{"compound": "trigonal lanthanum magnesium antimonide LaMg2Sb2", "space_group": "P-3m1, #164", "method": "r²SCAN+rVV10", "magnetization M [Bohr magnetons per atom]": 0.0}
{"compound": "tetragonal cobalt nickel germanide Co4Ni15Ge", "space_group": "P4/mmm, #123", "system": "Mg_i", "method": "DFT (r2SCAN)", "Mg-induced change in net cell magnetic moment (one atom added) [μB]": -0.85}